Calculated properties

Co3Pt5 in P4/mmm by SCAN+rVV10 → N(E) within ~0.2 eV of EF 0.670 states/eV per atom, spin polarization P close to the Fermi level -48.93 %, largest local magnetic moment (spin contribution) 2.215 Bohr magnetons
V5ReRu4 in P4/mmm, tetragonal by rev-vdW-DF2 → N(E) within ~0.2 eV of EF 1.462 states/eV per atom
SnCdSSe in Pm, monoclinic by DFT (LDA) → N(E) within ~0.2 eV of EF 0.098 states/eV per atom
Sr3Mg4Y in P4/mmm, tetragonal by DFT-PBEsol → N(E) within ~0.2 eV of EF 0.932 states/eV per atom, shear modulus (VRH average) 14.36 GPa, Hill-averaged Young's modulus 36.08 GPa, elastic tensor component C11 33.83 GPa, elastic tensor component C12 21.63 GPa, elastic tensor component C13 19.61 GPa
AlB2-type NbB2 in P6/mmm, hexagonal, biaxial ε∥ = +2.4%, (10-10) plane by SG4 → N(E) within ~0.2 eV of EF 0.363 states/eV per atom, mean magnitude of the group velocity on the Fermi surface 7.843 10⁵ m/s, strain energy per atom 20.25 meV per atom, avg. in-plane stress (+ = tension) 14.44 GPa
UCr2 in Fd-3m, cubic by DFT (LDA) → N(E) within ~0.2 eV of EF 1.595 states/eV per atom
ScCu in Pm-3m, cubic, in the ScAg lattice by SCAN → N(E) within ~0.2 eV of EF 0.708 states/eV per atom, mean magnitude of the group velocity on the Fermi surface 5.144 10⁵ m/s
VCrPt6 in P4/mmm by r2SCAN+SOC → N(E) within ~0.2 eV of EF 0.946 states/eV per atom, largest local magnetic moment (spin contribution) 3.390 Bohr magnetons, magnitude of the largest atomic orbital magnetic moment 0.094 Bohr magnetons
AuIn2 in Fm-3m, cubic, biaxial ε∥ = +3%, (110) plane by SCAN → N(E) within ~0.2 eV of EF 0.316 states/eV per atom, mean magnitude of the group velocity on the Fermi surface 11.52 10⁵ m/s, strain energy per atom 9.726 meV per atom, avg. in-plane stress (+ = tension) 3.104 GPa
Y2SnC in P63/mmc, hexagonal by hybrid DFT (HSE06) → N(E) within ~0.2 eV of EF 0.271 states/eV per atom
BaLa2SnO6 in P4/mmm, tetragonal by DFT (LDA) → N(E) within ~0.2 eV of EF 0.611 states/eV per atom
Cd3LaZr2 in P4/mmm by WC → N(E) within ~0.2 eV of EF 1.047 states/eV per atom
Hf2S in P63/mmc, hexagonal, under +2.25% shear between [0001] and [11-20] by hybrid DFT (HSE06) (remark: doubtful) → N(E) within ~0.2 eV of EF 0.335 states/eV per atom
NiPtBi3 in P21/m, monoclinic, +1.5% axial strain along [001] at fixed cross-section by r2SCAN+rVV10 → N(E) within ~0.2 eV of EF 0.473 states/eV per atom
In2GaP2As in Immm, orthorhombic, P = 20 GPa by DFT-PBEsol → N(E) within ~0.2 eV of EF 0.421 states/eV per atom
Co8PtIr in P3m1, trigonal by DFT-PBEsol → N(E) within ~0.2 eV of EF 0.926 states/eV per atom, spin polarization P close to the Fermi level -38.47 %, largest local magnetic moment (spin contribution) 1.759 Bohr magnetons
Gd4PtHg2Ga in Pmmm, orthorhombic, under uniaxial strain of -2.25% in the [010] direction by HISS → N(E) within ~0.2 eV of EF 0.525 states/eV per atom, spin polarization P close to the Fermi level 27.63 %, largest local magnetic moment (spin contribution) 7.173 Bohr magnetons, strain energy per atom 2.423 meV per atom, uniaxial stress (tension positive) -1.042 GPa
PdGaSn in P4mm, tetragonal, P = 4 GPa by vdW-DF-cx → N(E) within ~0.2 eV of EF 0.442 states/eV per atom
La2Ir3CuGa4 in P-4m2, +2% biaxial strain in the (110) plane, other dimensions held by DFT-PBEsol → N(E) within ~0.2 eV of EF 0.720 states/eV per atom, strain energy per atom 12.31 meV per atom, avg. in-plane stress (+ = tension) 5.088 GPa
Sc5OsPd4 in P4/mmm by DFT (r2SCAN) → N(E) within ~0.2 eV of EF 0.483 states/eV per atom, shear modulus (VRH average) 51.46 GPa, Hill-averaged Young's modulus 136.3 GPa, elastic tensor component C11 206.8 GPa, elastic tensor component C12 89.73 GPa, elastic tensor component C13 96.14 GPa
MgScSn6 in P4/mmm, tetragonal by SOGGA11 (remark: doubtful) → N(E) within ~0.2 eV of EF 0.445 states/eV per atom
Fr2AgF6 in Fm-3m, cubic by rSCAN (remark: doubtful: the average over energy may be far from the value at the Fermi level itself, and can even change the other way) → N(E) within ~0.2 eV of EF 1.142 states/eV per atom
HfZr2C2 in Immm by DFT (r2SCAN) → N(E) within ~0.2 eV of EF 0.420 states/eV per atom, shear modulus (VRH average) 114.2 GPa, Hill-averaged Young's modulus 280.3 GPa, Poisson's ratio (Hill) 0.227, longitudinal sound velocity vl (polycrystalline) 6.250 km s⁻¹, transverse sound velocity vt of the polycrystalline aggregate 3.713 km s⁻¹
MnPt7 in I4/mmm by DFT (r2SCAN) → N(E) within ~0.2 eV of EF 0.924 states/eV per atom, spin polarization P close to the Fermi level 19.25 %, largest local magnetic moment (spin contribution) 4.065 Bohr magnetons